DFT (r2SCAN) predicts that GeN3Sr3 (R-3, #148) has a heat of formation of -0.80 eV/atom. DFT (r2SCAN) predicts that MnNi5 (Cmmm, #65) has a heat of formation of -0.13 eV/atom.